Simulation summary

Calculations on the reaction Si-O + NH3 → Si-NH2 + H-O of one molecule with one Si-O bond in organosilicate glass (SiCOH) with one methyl group to three Si (modelled as Si30C10O55H30) (at one 1.63 Å bond picked for a low product, with the attacked Si bonded to 3 O and 1 C, and the leaving O to 2 Si at an angle of 151° to the bond, with the molecule beside it, before it reacts) with r2SCAN+rVV10 (remark: the glass is a bond-switching model) yield a distance from the attacked Si to the leaving O of 1.64 Å, a distance from the attacked Si to the molecule's N of 3.79 Å, a distance from the molecule's N to the transferred H of 1.02 Å and a distance from the leaving O to the transferred H of 2.16 Å.
Calculations on Pu2C3-type diyttrium tricarbide (r2SCAN structure) with HSE06 + Boltzmann transport with a constant mean free path (remark: the same calculation in r2SCAN missed its lab check) yield an apparent carrier density from the size of the mean Hall coefficient at 295 K of 0.256 ×10²² cm⁻³ and a Hall mobility at 295 K per nm of mean free path of 3.30 cm²/(V s).